We ran r²SCAN on HSE06 geometries on substitutional nitrogen on the oxygen site complexed with substitutional fluorine on the oxygen site (NO–FO) in rutile SnO2 [P4_2/mnm] (charge +1, spin 1/2, about C2v symmetry, nucleus: Sn with 5 O at 2.03 to 2.07 Å and 1 N at 2.15 Å, 2.15 Å from the atom with the most spin) (remark: the isotropic part lacks core polarization) and found that its isotropic ¹¹⁹Sn hyperfine coupling a is 248 MHz and its axial ¹¹⁹Sn hyperfine coupling b (A∥ = a + 2b) is 9.22 MHz.